First-principles data

We ran DFT-PBEsol on a Mg dopant on an In site (MgIn) in Ca1 F6 Ga1 In1 [P312] (25% Mg-doped) (remark: doubtful: the result may have an error that comes from the set-up or the analysis) and found that its highest spin moment of any atom is 0.111 μB.
We ran DFT-PBEsol on La3Pd2NiSn3 [P-62m] and found that its elastic constant C33 is 145.3 GPa, its elastic constant C44 is 52.42 GPa, its VRH Poisson's ratio is 0.291, its longitudinal wave velocity of the polycrystalline aggregate is 4.220 km/s, its S-wave velocity of the polycrystalline material is 2.292 km/s and its Debye characteristic temperature from elastic data is 269.3 K.